According to HSEsol, Ni1 Pd3 Si8 (space group Pm-3m) (remark: doubtful: it includes the strain energy of another functional's geometry) has an energy of mixing ΔE_mix (reference states: NiSi2 and PdSi2, both in space group Fm-3m) of 11.44 meV per atom.